Simulation summary

r²SCAN with spin–orbit coupling predicts that CsRb2Ga3F12 (space group R-3m, No. 166) has an electronic band gap at the r2SCAN+SOC level of 6.20 eV.

r²SCAN with spin–orbit coupling predicts that SrMg5Sb4 (space group P-3m1, No. 164) has an electronic band gap at the r2SCAN+SOC level of 0.67 eV.

r²SCAN with spin–orbit coupling predicts that LiAcZr2N4 (space group Cmcm) has an electronic band gap at the r2SCAN+SOC level of 0.38 eV.

r²SCAN with spin–orbit coupling gives SnSiO3 (space group R-3) an electronic band gap at the r2SCAN+SOC level of 1.86 eV.

r²SCAN with spin–orbit coupling predicts that NiP2S6 (space group C2, No. 5) has an electronic band gap at the r2SCAN+SOC level of 0.38 eV.

r²SCAN with spin–orbit coupling gives Sr4BiAsI2 (space group P2/m) an electronic band gap at the r2SCAN+SOC level of 0.93 eV.

r²SCAN with spin–orbit coupling gives Ca2P2S6 (space group R-3, No. 148) an electronic band gap at the r2SCAN+SOC level of 3.08 eV.

r²SCAN with spin–orbit coupling gives CuSnIrS4 (space group Imma, No. 74) an electronic band gap at the r2SCAN+SOC level of 0.94 eV.